First-principles data

1. copper (Fm-3m, no. 225), under a constant hydrostatic tension of 2 GPa, in tension along [100], other stresses relaxed, stress and strain counted from the hydrostatic state: r2SCAN meta-GGA (remark: past the first instability in r2SCAN) separation of the neighboring copper atoms pulled apart most under tensile loading to 37.5% strain 2.986 Å, separation of the neighboring copper atoms pulled apart most under tensile loading to 40% strain 3.022 Å, separation of the neighboring copper atoms pulled apart most under tensile loading to 42.5% strain 3.058 Å